| Crystal | System | Theory | Remark | Core-level In 3d binding-energy shift (relative to its element's mean in the defect-free film) [eV] |
|---|---|---|---|---|
| low-density amorphous structure of InGaZnO4 at 5.53 grams per cubic centimetre | In atom (with a share of the trapped electrons; neighbours O at 2.20, 2.24, 2.26 and 2.34 Å; nearest metal Zn at 2.70 Å; 3.88 Å from the defect) at interstitial H (charge -1; as a hydroxyl; nearest metals In at 2.5 Å, In at 2.7 Å, Ga at 2.9 Å, In at 3.0 Å and Ga at 3.0 Å) | r²SCAN ΔSCF | not checked against measurements; a learned potential made the glass; it may ionize in a larger cell; metals trap two of the electrons, and in HSE06 such forms are almost never as stable as charge +1; without the cell's charged background, about 0.2 eV higher per unit of positive charge | -0.60 |